DFT results

[PBEsol] RbCs3Cl4 [Im-3m, #229]: unit-cell parameter a = 8.070 angstrom, crystallographic density D_x = 3.956 g/cm3, average nearest-neighbor distance ⟨d_NN⟩ = 3.494 angstrom
[rSCAN] ScTe [P6_3/mmc, #194], (10-10) in-plane biaxial strain of +1.5%: calculated band gap = 0.00 eV
[r2SCAN+D3(BJ)] Ti4ZrS10 [P-3m1, #164]: bulk elastic modulus = 42 GPa
[rVV10] HgLi2SiSe3Te [Cc, #9]: effective mass of electrons = 0.11 m_e
[r2SCAN] BiTe [P4/mmm, #123]: crystallographic density D_x = 8.306 g/cm3, average nearest-neighbor distance ⟨d_NN⟩ = 3.226 angstrom, unit-cell parameter a = 4.563 angstrom, unit-cell parameter c = 3.232 angstrom, minimum Bi–neighbor distance d_min = 3.226 angstrom; vs measured: BiTe (tsumoite, hexagonal, P-3m1): density = 8.16 g/cm³
[r2SCAN] VFe5S8 [Pm], -2.4% biaxial strain in the (001) plane: largest S–ligand distance in the first coordination shell = 2.408 angstrom, ε_⊥ (normal to the (001) plane) = 2.270 %
[PBEsol] TiGeO4 [I-4, #82], (001) in-plane biaxial strain of +0.75% (remark: doubtful): directional harmonic mean hole mass ⟨1/m_h*⟩⁻¹ = 3.115 m_e
[r2SCAN] InBP2 [P3m1, #156], (0001) in-plane biaxial strain of +0.75%: unit-cell parameter a = 3.673 angstrom, unit-cell parameter c = 12.59 angstrom, crystallographic density D_x = 4.236 g/cm3, average nearest-neighbor distance ⟨d_NN⟩ = 2.175 angstrom, shortest P–neighbor distance in the first coordination shell = 1.954 angstrom, largest P–ligand distance in the first coordination shell = 2.473 angstrom
[PBEsol] YLaRb2Te4 [P2/m, #10] (remark: doubtful): effective mass of electrons = 0.49 m_e
[HSE06] WNb6TaC4 [P3m1, #156]: density of states N(E) averaged over approximately E_F ± 0.4 eV = 0.282 states/eV per atom
[rev-vdW-DF2] AsOFCl2 [P2_1/c, #14], keeping the POFCl2 lattice: calculated lowest direct band-gap energy E_dir = 2.826 eV
[PBEsol] Cu3Pt4Co [I4/mmm, #139]: density of states N(E) averaged over approximately E_F ± 0.4 eV = 1.022 states/eV per atom, Voigt–Reuss–Hill shear modulus = 79.29 GPa, Young's modulus (Voigt–Reuss–Hill average) = 213.4 GPa, largest local magnetic moment (spin contribution) = 2.015 μB, ν_H = 0.346, polycrystalline P-wave velocity = 4.561 km/s
[HSE06] GaIn4PSb4 [Imm2, #44] (remark: doubtful: it includes the strain energy of another functional's geometry): formation energy from the elements = -0.22 eV atom⁻¹
[MACE-MPA-0 (machine-learned potential)] L12 Ni3Pt [Pm-3m, #221], (111) in-plane biaxial strain of +1%: V/N = 12.4 Å3/atom
[HSE06] ZnCoZr2 [P4/mmm, #123] (remark: not the ground state; doubtful; without LO-TO splitting): highest phonon wavenumber at q = 0 (without LO–TO splitting) = 221 1/cm
[MS-B86bl] TaFe3 [Pm-3m]: net magnetization = 0.71 Bohr magnetons per atom